Computed values

* LiAl2NbO6 (R3), (11-26) surface: DFT-r2SCAN γ<sub>surf</sub> 1.4 J m-2
* LaTa<sub>3</sub>O<sub>9</sub> (Pnma): r2SCANh theoretical energy band gap 4.2 eV; vs experiment: LaTa3O9 (perovskite): band gap 3.87 eV
* BaCu<sub>2</sub>SnSe<sub>4</sub> (P3<sub>1</sub>21), (10-13) facet: DFT-r2SCAN (remark: may be polar) γ<sub>surf</sub> 0.5 J m-2
* Zr6C5 (C2/m): DFT-r2SCAN line resistivity at 8 nm linewidth and 300 K (square cross-section, r2SCAN with any spin-orbit coupling correction) 33.6 micro-ohm cm, Drude relaxation time at room temperature (r2SCAN, with any spin-orbit correction) 19.0 fs, Ziman resistivity ρ<sub>e</sub>-ph at T = 77 K (r²SCAN plus SOC correction, if any) 1.21 micro-ohm cm, unscreened plasma frequency ω<sub>p</sub> from the r²SCAN functional 3.55 eV, temperature coefficient of the phonon-limited resistivity at room temperature (r2SCAN, with any spin-orbit correction) 0.493 % per K, r2SCAN electrical resistivity anisotropy ratio (max/min, including any SOC correction) 1.41
* ScHfSn (P6<sub>3</sub>/mmc), (10-10) facet: DFT-r2SCAN γ<sub>surf</sub> 1.3 J m-2
* Ba3Ca3Sb2N2 (P63/mmc): r2SCAN+rVV10 ρ<sub>calc</sub> 4.88 g cm⁻³, E<sub>hull</sub> (compound itself excluded from the hull) 65 meV per atom, energy of cohesion 4.02 eV per atom
* AgAsO4 (C2/c): DFT-HSE06 theoretical energy band gap 2.8 eV
* TiZnAl<sub>2</sub> (P4/mmm), (1 1 1) facet: r2SCAN+rVV10 E<sub>vac</sub> − E<sub>F</sub> 4.6 eV
* MnNi<sub>6</sub>Ge (Fm-3m): DFT-r2SCAN site magnetic moment (max.) 3.55 Bohr magnetons, spontaneous magnetization 0.84 T, abs((N_↑ − N_↓)/(N_↑ + N_↓)) at E<sub>F</sub> 23 %, energy of the lowest non-ferromagnetic order relative to the ferromagnetic state 38 meV per magnetic atom
* MgTaN<sub>2</sub> (R-3m): DFT-r2SCAN volume per atom 10 A^3/atom
* HfZr<sub>2</sub>Ge<sub>2</sub> (P4/mbm): DFT-r2SCAN ratio of the two largest principal plasma energies (smaller/larger) 0.85, flat-surface solar absorptance 49 %, light transmittance τ<sub>v</sub> of a layer of thickness 10 nm under daylight illumination 26 %, −ε′/ε″ (633 nm) 0.00, 633 nm reflectivity 46 %, 633 nm reflectivity contrast between light polarizations 1 points
* Nd<sub>2</sub>Ti<sub>2</sub>O<sub>5</sub>S<sub>2</sub> (I4/mmm): r2SCAN+rVV10 (remark: 4f moments left out) magnetic moment per atom 0.0 μB per atom
* V<sub>3</sub>W<sub>5</sub> (R-3m): DFT-r2SCAN ρ<sub>calc</sub> 14.97 g cm⁻³, E<sub>hull</sub> (compound itself excluded from the hull) -2 meV per atom, energy of cohesion 6.83 eV per atom, Fermi-level density of states 0.50 per eV per atom
* Zr<sub>2</sub>Se<sub>2</sub>S (Fddd): r2SCAN+rVV10 theoretical energy band gap 0.0 eV
* La<sub>2</sub>AlSi<sub>3</sub> (Imm2): DFT-r2SCAN volume per atom 22 A^3/atom
* KBa<sub>2</sub>LaF<sub>8</sub> (I4/mmm): DFT-r2SCAN magnetic moment per atom 0.0 μB per atom
* Ba<sub>3</sub>FeTa<sub>2</sub>O<sub>9</sub> (P-3m1): DFT-r2SCAN theoretical energy band gap 0.5 eV
* YZr<sub>3</sub>Al<sub>8</sub> (P3m1), spin-orbit: if heavy: anisotropic Eliashberg theory in r2SCAN superconducting transition temperature from anisotropic Eliashberg theory in r2SCAN, including any correction for spin-orbit coupling 0.0 K
* HgZn<sub>2</sub>Te<sub>3</sub> (Imm2), temperature: 600, bands: hse06, carriers: holes, doping: 19: AMSET without the carriers' screening of phonons (r2SCAN's bands fitted to HSE06's, with spin-orbit coupling) μ<sub>h</sub> (AMSET, 600 K) 27 cm²/(V s), second-best-axis μ<sub>p</sub> at 600 K computed with AMSET 26 cm²/(V s), POP share of the total hole scattering rate at 600 K (pure crystal) 95 %, Fröhlich scattering rate for holes in the pristine material at 600 K 125.5 per ps, hole drift mobility μ computed using AMSET at a carrier density of 10¹⁹ cm⁻³ and 600 K 24 cm²/(V s), electrical conductivity σ computed with AMSET for 10¹⁹ cm⁻³ hole doping at 600 K 39 S/cm
* Sr<sub>3</sub>GaN<sub>3</sub> (P6<sub>3</sub>/m): DD-RSH-CAM with spin-orbit coupling theoretical energy band gap 1.7 eV
* Sc<sub>4</sub>C<sub>3</sub> (I-43d): DFT-HSE06 integrated molar absorption coefficient of the strongest IR line at the HSE06 level 5968 km/mol per formula unit, HSE06 total integrated infrared absorption intensity per unit volume 184.60 km/mol per Å³, HSE06 intensity of the strongest IR band as a share of the total IR intensity 35 %, ω<sub>max</sub>(Γ) in HSE06 without LO-TO splitting 618 cm^-1
* AgMg2GaS4 (I-42m), temperature: 300, mass of: Mg, mass: 9.0: Boltzmann equation in r2SCAN, with Mg's mass set to 9 wave-like tunneling fraction of the lattice thermal conductivity at room temperature from the Boltzmann transport equation in r2SCAN with the mass of one element altered 4.29 %, relative weight of four-phonon processes in the scattering of heat-conducting phonons at room temperature after changing the mass of one atomic species (r2SCAN Boltzmann transport) 20.0 %, κ-weighted median phonon MFP at room temperature with mass substitution on one element (Boltzmann transport, r2SCAN meta-GGA) 35.7 nm, a-axis lattice thermal conductivity κ<sub>lat</sub> at room temperature with mass substitution on one element (r2SCAN, phonon BTE) 3.57 W/(m·K), κ<sub>l</sub>,b (300 K, BTE, r2SCAN, mass substitution on one element) 3.57 W/(m·K), κ<sub>ph</sub> ∥ c (300 K, phonon BTE, DFT-r2SCAN, modified mass for one element) 2.93 W/(m·K)
* ZnAlAsS (R3m): a thermal average over PBEsol's bands (fitted to HSE06's) n-type conductivity effective mass from HSE06 bands 0.211 mₑ
* Ti<sub>8</sub>ON<sub>3</sub> (Cmmm), (0 1 0) facet: DFT-r2SCAN γ<sub>surf</sub> 2.4 J m-2
* ZnPtO3 (R3c): DFT-HSE06 theoretical energy band gap 2.5 eV
* MoTe<sub>4</sub>Br (P-1): DFT-HSE06 theoretical energy band gap 1.3 eV
* CaPb<sub>2</sub>UO<sub>6</sub> (P2<sub>1</sub>/c): DFT-r2SCAN ρ<sub>calc</sub> 8.32 g cm⁻³, E<sub>hull</sub> (compound itself excluded from the hull) 61 meV per atom, energy of cohesion 5.55 eV per atom
* ordered InTe<sub>0.75</sub>S<sub>0.25</sub> (P6<sub>3</sub>mc): r2SCAN+rVV10 ρ<sub>calc</sub> 5.45 g cm⁻³, E<sub>hull</sub> (compound itself excluded from the hull) 37 meV per atom, energy of cohesion 3.12 eV per atom
* Cu<sub>5</sub>In (P-62m): r2SCAN with the coupling to phonons electronic heat capacity coefficient calculated with r2SCAN, after any correction for spin-orbit interaction 4.87 mJ/(mol K²)
* Pr3Bi2Te (C2/c): Meep, on r2SCAN+rVV10 wire grid polarizer contrast ratio at 365 nm 27.5 dB, WGP transmission T (λ = 365 nm) 66 %
* Er2ZnGe3 (Fmmm): DFT-r2SCAN (remark: 4f moments left out) magnetic moment per atom 0.0 μB per atom
* Co2NiGe2 (Pmma): DFT-r2SCAN modulus of rigidity 98 GPa, Young's modulus 251 GPa